Calculated properties

At the r²SCAN+rVV10 level, tetragonal (P42/nmc) ZrO2 with Ca on 3.12% of the cation sites and compensating vacancies on 1.56% of the O sites (clamped to the polar phase's (001) plane at -2% biaxial strain, in its own lowest orientation, one quasi-random Zr31CaO63 cell) (remark: this method missed its lab check) shows a total energy difference with respect to the Pca2_1 ferroelectric film of 5.3 meV per formula unit.

At the ωB97X-D3(BJ) level, the reactant complex of the gas-phase reaction Ru(C2H5)Cp(CO) + SiF(OH)(OSiH3)2 → RuH(OSiF(OSiH3)2)(C2H5)Cp(CO) (singlet; second reactant: a molecular model of a silanol beside a fluoride; surface modeled: silica) shows an entropy with respect to the infinitely separated reactants (298 K, 1 bar) of -205.5 J/(mol K) and a Hirshfeld charge of the first reactant fragment of 0.14 e.